First-principles data

formula; space group; system; method; remark; result
wolframite-type indium orthoniobate; -; antisite Nb on the In sublattice, under the most favorable growth conditions for the defect; r2SCAN with HSE06 band edges; -; "ΔE_f(q = +2) with the Fermi energy at the VBM -7.05 eV; ΔE_f(q = +1) with the Fermi energy at the VBM -3.24 eV; ΔE_f(q = 0) with the Fermi energy at the VBM 0.96 eV"
ordered ZnSe0.5S0.5; P3m1; substitutional Mn on the Zn site, Wyckoff position 1b at (1/3, 2/3, 0.48), growth conditions that minimize the defect formation energy; r2SCAN with HSE06 band edges; -; "ΔE_f(q = +1) with the Fermi energy at the VBM 0.38 eV; ΔE_f(q = 0) with the Fermi energy at the VBM 0.24 eV"
calcium zirconium oxide Ca2ZrO4; Pbam; substitutional Co on the Zr site, under the most favorable growth conditions for the defect; r2SCAN with HSE06 band edges; further charges may be stable; "ΔE_f(q = +3) with the Fermi energy at the VBM 0.23 eV; ΔE_f(q = +1) with the Fermi energy at the VBM 0.17 eV"
cerium hafnium oxide CeHf3O8; P1; Hf vacancy, Wyckoff site 1a, (x, y, z) = (0.48, 0.51, 0.95), atomic chemical potentials minimizing the defect formation energy; r2SCAN with HSE06 band edges; -; ΔE_f(q = +4) with the Fermi energy at the VBM 2.44 eV
wadsleyite (dimagnesium silicate); Imma; substitutional F on the O site, 4e site, x = 0, y = 0.25, z = 0.78, in the growth limit that most favours the defect; r2SCAN with HSE06 band edges; -; "ΔE_f(q = +1) with the Fermi energy at the VBM -3.38 eV; ΔE_f(q = 0) with the Fermi energy at the VBM 3.15 eV; ΔE_f(q = -1) with the Fermi energy at the VBM 9.95 eV"
SrSbS2F; P-1; antisite S on the F sublattice, 2i site at (0.0, 0.25, 1.0), under the growth conditions most favorable for the defect; r2SCAN+rVV10 with HSE06 band edges; further charges may be stable; ΔE_f(q = +2) with the Fermi energy at the VBM 0.92 eV
wollastonite (monocalcium silicate); P-1; interstitial O, under the most favorable growth conditions for the defect; r2SCAN with HSE06 band edges; -; ΔE_f(q = +2) with the Fermi energy at the VBM 0.67 eV
double perovskite calcium magnesium tungstate; -; substitutional Li on the Mg site, under the most favorable growth conditions for the defect; r2SCAN with HSE06 band edges; -; ΔE_f(q = +2) with the Fermi energy at the VBM -0.29 eV
stannic fluoride; I4/mmm; substitutional Sb on the Sn site, under the most favorable growth conditions for the defect; r2SCAN+rVV10 with HSE06 band edges; -; ΔE_f(q = 0) with the Fermi energy at the VBM 1.43 eV
Ca3AsN; Pnma; substitutional vanadium on the Ca site, 4c site (0.01, 0.25, 0.04), most favorable growth conditions for this defect; r2SCAN with HSE06 band edges; -; "ΔE_f(q = +3) with the Fermi energy at the VBM -0.43 eV; ΔE_f(q = +2) with the Fermi energy at the VBM -0.29 eV"
ordered Sc0.25Al0.75N; Cm; substitutional O on the N site, Wyckoff site 2a, (x, y, z) = (0.56, 0, 0.25), atomic chemical potentials minimizing the defect formation energy; r2SCAN with HSE06 band edges; further charges may be stable; ΔE_f(q = 0) with the Fermi energy at the VBM 1.09 eV
alpha-gallium mononitride; -; substitutional As on the N site, under the most favorable growth conditions for the defect; r2SCAN with HSE06 band edges; -; ΔE_f(q = 0) with the Fermi energy at the VBM 3.08 eV
dolomite-type BaTi(BO3)2; R-3; Nb on Ti's site, in the growth that favours it most; r2SCAN with HSE06 band edges; "further charges may be stable; The perfect crystal gains by a distortion that a defect or a carrier set off in another calculation, so it is probably unstable at 0 K, and these numbers are for the undistorted form"; "ΔE_f(q = +1) with the Fermi energy at the VBM -3.23 eV; ΔE_f(q = 0) with the Fermi energy at the VBM 0.16 eV"
scheelite-type BaMoO4; I41/a; V on Mo's site, in the growth that favours it most; r2SCAN with HSE06 band edges; -; "ΔE_f(q = +2) with the Fermi energy at the VBM -0.93 eV; ΔE_f(q = +1) with the Fermi energy at the VBM 0.09 eV; ΔE_f(q = 0) with the Fermi energy at the VBM 1.63 eV; ΔE_f(q = -1) with the Fermi energy at the VBM 3.58 eV"
strontium bismuth vanadium oxide Sr2BiV3O11; P-1; substitutional Si on the vanadium site, 2i site at (0.37, 0.58, 0.24), under the growth conditions most favorable for the defect; r2SCAN with HSE06 band edges; further charges may be stable; "ΔE_f(q = 0) with the Fermi energy at the VBM 1.45 eV; ΔE_f(q = -1) with the Fermi energy at the VBM 2.68 eV"
CaBi6V4O20; P-1; Pm on Ca's site, in the growth that favours it most; r2SCAN with HSE06 band edges; further charges may be stable; ΔE_f(q = 0) with the Fermi energy at the VBM 0.76 eV
magnesium germanium nitride; Cm; interstitial Ge, in equilibrium with the competing phases the host would decompose into; r2SCAN with HSE06 band edges; further charges may be stable; "ΔE_f(q = +4) with the Fermi energy at the VBM 1.25 eV; ΔE_f(q = +3) with the Fermi energy at the VBM 2.49 eV; ΔE_f(q = +2) with the Fermi energy at the VBM 3.05 eV; ΔE_f(q = +1) with the Fermi energy at the VBM 5.03 eV"
AgIn2AsS2; I-4m2; Gd on Ag's site, in the growth that favours it most; r2SCAN+rVV10 with HSE06 band edges; further charges may be stable; "ΔE_f(q = +2) with the Fermi energy at the VBM 0.10 eV; ΔE_f(q = +1) with the Fermi energy at the VBM 0.86 eV; ΔE_f(q = 0) with the Fermi energy at the VBM 1.65 eV"
tetragonal scheelite BiVO4; I41/a; Pb on Bi's site, in the growth that favours it most; r2SCAN with HSE06 band edges; -; ΔE_f(q = +1) with the Fermi energy at the VBM 0.16 eV
potassium metatitanate; Cmcm; substitutional Ba on the K site, under the most favorable growth conditions for the defect; r2SCAN with HSE06 band edges; further charges may be stable; ΔE_f(q = 0) with the Fermi energy at the VBM 0.59 eV
barium scandium oxide Ba3Sc4O9; R-3m; substitutional Cl on the O site, 18h site at (0.16, 0.84, 0.78), under the most favorable growth conditions for the defect; r2SCAN with HSE06 band edges; further charges may be stable; ΔE_f(q = +1) with the Fermi energy at the VBM -1.51 eV
clinopyroxene CaMgGe2O6; -; substitutional Al on the Ge site, under the most favorable growth conditions for the defect; r2SCAN with HSE06 band edges; -; "ΔE_f(q = 0) with the Fermi energy at the VBM 2.26 eV; ΔE_f(q = -1) with the Fermi energy at the VBM 3.66 eV"
strontium scandium aluminum oxide Sr6Sc2Al4O15; C2; antisite Sc on the Al sublattice, 4c site (0.19, 0.04, 0.76), most favorable growth conditions for this defect; r2SCAN with HSE06 band edges; further charges may be stable; ΔE_f(q = 0) with the Fermi energy at the VBM 0.91 eV
baddeleyite-type NbON; P21/c; S on N's site, in equilibrium with the phases into which the crystal would decompose; r2SCAN with HSE06 band edges; further charges may be stable; ΔE_f(q = +1) with the Fermi energy at the VBM 0.64 eV
rock-salt burnt lime; Fm-3m; substitutional N on the O site, under the most favorable growth conditions for the defect; r2SCAN with HSE06 band edges; -; ΔE_f(q = +1) with the Fermi energy at the VBM 0.18 eV
HfSnSi2O7; C2; substitutional Al on the Hf site, under the most favorable growth conditions for the defect; r2SCAN with HSE06 band edges; -; "ΔE_f(q = +1) with the Fermi energy at the VBM -0.01 eV; ΔE_f(q = -1) with the Fermi energy at the VBM 2.25 eV"
CuAsO4; C2/m; substitutional W on the As site, in equilibrium with the competing phases the host would decompose into; r2SCAN+rVV10 with HSE06 band edges; -; "ΔE_f(q = +1) with the Fermi energy at the VBM -0.04 eV; ΔE_f(q = 0) with the Fermi energy at the VBM 1.33 eV"
BaGeSi3O9; P-6c2; Pr on Ba's site, in the growth that favours it most; r2SCAN with HSE06 band edges; -; "ΔE_f(q = +1) with the Fermi energy at the VBM -2.12 eV; ΔE_f(q = 0) with the Fermi energy at the VBM 2.62 eV; ΔE_f(q = -1) with the Fermi energy at the VBM 7.71 eV"
silver copper niobium selenide AgCu2NbSe4; P-42m; substitutional Mg on the Cu site, under the most favorable growth conditions for the defect; r2SCAN+rVV10 with HSE06 band edges; further charges may be stable; ΔE_f(q = -1) with the Fermi energy at the VBM 3.92 eV
orthorhombic lead(II) zirconate; -; interstitial Pb, under the most favorable growth conditions for the defect; r2SCAN with HSE06 band edges; -; ΔE_f(q = +2) with the Fermi energy at the VBM 0.16 eV
RbLaW2O8; C2/m; W vacancy, site 4i at 0.3 0 0.07, in the growth that favours it most; r2SCAN with HSE06 band edges; -; "ΔE_f(q = +3) with the Fermi energy at the VBM 2.60 eV; ΔE_f(q = +1) with the Fermi energy at the VBM 3.91 eV; ΔE_f(q = -1) with the Fermi energy at the VBM 8.11 eV; ΔE_f(q = -2) with the Fermi energy at the VBM 11.24 eV; ΔE_f(q = -3) with the Fermi energy at the VBM 14.19 eV; ΔE_f(q = -5) with the Fermi energy at the VBM 22.68 eV"
cubic barium zirconium oxide; -; substitutional Cl on the O site, under the most favorable growth conditions for the defect; r2SCAN with HSE06 band edges; further charges may be stable; ΔE_f(q = +1) with the Fermi energy at the VBM -1.56 eV